Computed values

When the (101) surface of HfNb2Si2 (P4/mbm) (10.8 Å film) is calculated with PBEsol, the calculated electronic band gap is 0.0 eV.

When tetragonal Nb5 Te4 (110) (I4/m) (d$_{slab}$ = 7.3 Å) is calculated with HSE06, the calculated electronic band gap is 0.0 eV.

When rhombohedral C1 N3 Nb3 Ti1 (11$\bar{2}$0) (R3m) (d$_{slab}$ = 7.7 Å) is calculated with HSE06, the calculated electronic band gap is 0.0 eV.

When orthorhombic Nb1 Si6 Ti2 (001) (C222) (d$_{slab}$ = 19.7 Å) is calculated with r²SCAN, the calculated electronic band gap is 0.0 eV.

When monoclinic O3 Sr1 Tc1 (110) (C2/m) (d$_{slab}$ = 10.4 Å) is calculated with r2SCAN+D3(BJ)-ATM, the calculated electronic band gap is 0.8 eV.

When orthorhombic Fe1 Ga6 Ni1 (Pmn2$_{1}$) is calculated with PBEsol+DMFT, the calculated electronic band gap is 0.0 eV.

We ran HSE06 on the (100) surface of Ti6CN2O3 (C2/m) (12.8 Å film) and found that its calculated electronic band gap is 0.0 eV.

When trigonal Au1 Cu2 In1 Sn4 (11$\bar{2}$0) (P$\bar{3}$m1) (d$_{slab}$ = 10.8 Å) is calculated with BEEF-vdW, the calculated electronic band gap is 0.0 eV.

We ran r2SCAN+rVV10 on cubic In1 Ni1 Pd1 Y1 (110) (F$\bar{4}$3m) (d$_{slab}$ = 7.0 Å) and found that its calculated electronic band gap is 0.0 eV.

When MnFe2Co (P-6m2) is calculated with PBEsol, the calculated electronic band gap is 0.0 eV.

When tetragonal Ca2 Mg1 Sr2 (110) (I4/mmm) (d$_{slab}$ = 11.7 Å) is calculated with r²SCAN, the calculated electronic band gap is 0.0 eV.

We ran DD-RSH-CAM on CsKRb2Ca4As4 (I4mm) and found that its calculated electronic band gap is 2.3 eV.

We ran HSE03 on a (110)-oriented film of cadmium monoxide (CdO) (ca. 11 Å thick, outermost cadmium exchanged for magnesium) and found that its calculated electronic band gap is 1.7 eV.

When tetragonal In2 Sb1 Ti5 (100) (I4/mmm) (d$_{slab}$ = 10.4 Å) is calculated with HSE12s, the calculated electronic band gap is 0.0 eV.

When orthorhombic ferrous selenate (FeSeO$_{4}$) (Pmn2$_{1}$) is calculated with PBEsol+DMFT (remark: not the ground state), the calculated electronic band gap is 2.0 eV.

We ran LDA+SOC on a freestanding sheet of rhombohedral Al1 Si1 Te1 (R$\bar{3}$m) (2-layer slab) and found that its calculated electronic band gap is 1.0 eV.

We ran HSE06 on the (100) surface of In5P4As (I-4) (9.3 Å film) and found that its calculated electronic band gap is 1.5 eV.

When orthorhombic Po2 Rb3 Se2 Ta1 (110) (Fmm2) (d$_{slab}$ = 17.0 Å) is calculated with HSE12, the calculated electronic band gap is 2.5 eV.

We ran PBEsol on rhombohedral Cs4 Cu1 Rb1 Sb2 (R$\bar{3}$m) and found that its calculated electronic band gap is 0.7 eV.

We ran LDA on tetragonal Hf1 Mn2 Nb1 (110) (P4/mmm) (d$_{slab}$ = 6.5 Å) and found that its calculated electronic band gap is 0.0 eV.

When tetragonal As1 Cu2 Ga1 Se4 (I$\bar{4}$2m) is calculated with HSE06, the calculated electronic band gap is 0.5 eV.

When tetragonal Ge1 In2 S1 (110) (I$\bar{4}$2d) (d$_{slab}$ = 6.3 Å) is calculated with sX-LDA, the calculated electronic band gap is 0.6 eV.

We ran PBEsol on tetragonal Cu2 Pt3 W1 (101) (P4/mmm) (d$_{slab}$ = 10.7 Å) and found that its calculated electronic band gap is 0.0 eV.

When B2 LiTl (110) (d$_{slab}$ = 7.2 Å) is calculated with r²SCAN, the calculated electronic band gap is 0.0 eV.

When InGaB4As6 (Cm) is calculated with SCAN+rVV10, the calculated electronic band gap is 0.5 eV.

We ran HSE06 on the (10-10) surface of Ca2PdAl3 (P63/mmc) (9.7 Å film) and found that its calculated electronic band gap is 0.0 eV.

When monoclinic Br2 I1 Ir1 (C2) is calculated with RS-DDH+SOC, the calculated electronic band gap is 2.5 eV.

We ran HSE06+D3(BJ) on monoclinic Nb1 S6 Sn2 (C2/m) and found that its calculated electronic band gap is 0.0 eV.

We ran LDA on cubic Bi1 Ru2 Sc1 (110) (Fm$\bar{3}$m) (d$_{slab}$ = 6.8 Å) and found that its calculated electronic band gap is 0.0 eV.

When orthorhombic Au1 Ga2 Sn1 Sr1 (Imm2) is calculated with mBEEF, the calculated electronic band gap is 0.0 eV.

We ran HISS on rhombohedral Hf1 Pt1 Se6 Sn1 (R3) and found that its calculated electronic band gap is 1.6 eV.

When tetragonal Ge2 Nb1 Ni1 (100) (P4/nmm) (d$_{slab}$ = 11.0 Å) is calculated with HSE12s, the calculated electronic band gap is 0.0 eV.